With r2SCAN+U, we obtain for monoclinic NiCrO(PO4) [C2/c, monoclinic] a mean atomic volume of 10.7 Å^3/atom. With r2SCAN meta-GGA, we obtain for monoclinic LaCoGa [C2/m, monoclinic] a Co NQCC (absolute value) of 90.3 MHz, a highest pure quadrupole resonance frequency of cobalt of 19.2 MHz, a main component V_zz of the EFG tensor at Ga of -8.49 ×10²¹ V/m², an asymmetry parameter of the electric field gradient at Ga of 0.99, a Ga NQCC (absolute value) of 35.1 MHz and a highest pure quadrupole resonance frequency of gallium of 20.2 MHz. Calculations on orthorhombic V6Mo5Sb [Immm, orthorhombic] with r2SCAN meta-GGA yield a ρλ figure of merit along the worst transport axis of 20.5 ×10⁻¹⁶ Ω m². With r2SCAN meta-GGA, we obtain for orthorhombic BaAuZn2 [Cmcm, orthorhombic] a heat of formation of -0.43 eV per atom.